Computed values

compound	symmetry	theory	volume [Å³/atom]
InGa₂Te₃	C2/m, #12	rev-vdW-DF2	32.2
Cr₃Pd	Pm3̄n, #223	HSE06	12.1
UMoN₄	P4/mmm, #123	PBEsol	10.7
ordered In₀.₂₅Ga₀.₇₅P₀.₇₅As₀.₂₅	R3m, #160	r2SCAN+D4	21.9